Simulation summary

Formula & Symmetry & Method & Result \\
\hline
cadmium mercury magnesium oxide (CdHg$_{3}$Mg$_{2}$O$_{6}$) & P1 & r²SCAN & average distance between Cd and its 4 nearest neighbours 2.212 Å \\
Hg$_{7}$Cd$_{5}$S$_{10}$Se$_{2}$ & Pm & r²SCAN & average distance between Cd and its 4 nearest neighbours 2.566 Å; average distance between Hg and its 4 nearest neighbours 2.591 Å \\
Cs2Li2CdHgSe4 & C222 & GGA-PBEsol & average distance between Cd and its 4 nearest neighbours 2.652 Å \\
ordered Zn$_{0.2}$Cd$_{0.2}$Hg$_{0.6}$S$_{0.4}$Te$_{0.6}$ & Pm & r²SCAN & average distance between Cd and its 4 nearest neighbours 2.695 Å; average distance between Zn and its 4 nearest neighbours 2.520 Å \\
BaMgAu$_{2}$Cd intermetallic & C2 & r²SCAN & average distance between Cd and its 4 nearest neighbours 2.867 Å \\
ordered Cd$_{0.8}$Zn$_{0.2}$S$_{0.6}$Se$_{0.4}$ & Cm & HSE & average distance between Cd and its 4 nearest neighbours 2.590 Å \\
ordered Zn$_{0.5}$Cd$_{2.5}$BPO$_{7}$ & P1 & r²SCAN & average distance between Cd and its 4 nearest neighbours 2.257 Å \\
CdZn$_{5}$S$_{2}$SeTe$_{3}$ & Cm & HSE & average distance between Cd and its 4 nearest neighbours 2.607 Å; average distance between Zn and its 4 nearest neighbours 2.550 Å \\
ordered Cd$_{0.8}$Hg$_{0.2}$S$_{0.4}$Se$_{0.6}$ & Cm & r²SCAN & average distance between Cd and its 4 nearest neighbours 2.616 Å; average distance between Hg and its 4 nearest neighbours 2.631 Å \\
ordered Zn$_{0.5}$Mg$_{0.25}$Cd$_{0.25}$S$_{0.75}$Se$_{0.25}$ & Pm & GGA-PBEsol & average distance between Cd and its 4 nearest neighbours 2.536 Å; average distance between Mg and its 4 nearest neighbours 2.463 Å \\
ordered Zn$_{0.75}$Cd$_{0.25}$Se$_{0.125}$Te$_{0.875}$ & Pmm2 & r²SCAN & average distance between Cd and its 4 nearest neighbours 2.770 Å \\
ordered Cd$_{0.125}$Hg$_{0.375}$Mg$_{0.5}$S$_{0.25}$Se$_{0.75}$ & Cm & HSE & average distance between Cd and its 4 nearest neighbours 2.599 Å; average distance between Hg and its 4 nearest neighbours 2.639 Å \\
Cd5S2Se3 & Cm & r²SCAN & average distance between Cd and its 4 nearest neighbours 2.614 Å \\